Calculated properties

## non-crystalline Al2O3 carrying 7.2 OH per nm² of surface, surface Al atom (bonded to 4 O, and to O of the adsorbate; 1.2 Å below the adsorbate-free surface's top heavy atom) beside adsorbed atomic O, adsorbed at an areal density of 0.90/nm²
r2SCAN ΔSCF on r2SCAN+rVV10 geometries results
remark: one small patch, and a learned potential made the glass; the surface is metastable, as it has a lower form; its calibration, in a metal, may not carry over; at best metastable, as a reacted form is lower; a bond of the surface opens
Al 2p3/2 core-level binding energy (CLBE, from the surface's pre-adsorption vacuum level, aligned to one measured peak): 79.09 eV